Simulation summary

Task: estimate the HSE06 result for the La_Hf-Y_Hf associate in ferroelectric orthorhombic HfO2 (remark: the host may rearrange around La_Hf–Y_Hf(+2); the host may rearrange around La_Hf(+1); the host may rearrange around Y_Hf(+1)).
Answer: binding energy (positive if they attract) (La_Hf(+1) + Y_Hf(+1) → La_Hf–Y_Hf(+2)) 0.68 eV